Simulation summary

Task: estimate the transition-state theory on r2SCAN+rVV10 (no better than guessing on published processes) result for the initial uptake of tetrakis(dimethylamido)titanium with no inhibitor on clean (0001) surface of ruthenium in comparison with amorphous HfO<sub>2</sub> bearing 6.7 OH per square nanometer (precursor partial pressure 10 Pa) (remark: this method missed its lab check on sticking probabilities; first steps on ideal surfaces, not a film's selectivity; one patch of a glass that a learned potential made; this approach missed its lab check on selectivity; uptake on Ru(0001) may be too high).
Answer: log10(R_Ru(0001)/R_HfO<sub>2</sub>) for uptake at 150 °C 0.0, log10(R_Ru(0001)/R_HfO<sub>2</sub>) for uptake at 250 °C 0.0 and log10(R_Ru(0001)/R_HfO<sub>2</sub>) for uptake at 350 °C 0.0